{"formula": "Sr7Sn(BO3)6", "sg": "R-3", "case": "electrons", "xc": "HSE06+SOC", "highest power factor over relaxation time (300 K) [×10¹⁰ W/(m K² s)]": 3.1, "highest power factor over relaxation time (600 K) [×10¹⁰ W/(m K² s)]": 8.2, "highest power factor over relaxation time (900 K) [×10¹⁰ W/(m K² s)]": 13}
{"formula": "pilsenite (Bi4Te3)", "sg": "R-3m", "case": "holes", "xc": "r2SCAN+SOC", "remark": "The undoped crystal's own electrons and holes change the coefficient by 10 μV/K or more up to 10¹⁹ per cm³ at 300 K, up to 10²⁰ at 600 K and up to 10²⁰ at 900 K, and the second set's often at heavier doping and lower temperature too. Those values, of which some even have their sign reversed, hang on the overlap, and on giving electrons and holes the same relaxation time. r2SCAN can close a real gap", "highest power factor over relaxation time (with a coefficient of at least 100 microvolt per K, 300 K) [×10¹⁰ W/(m K² s)]": 19}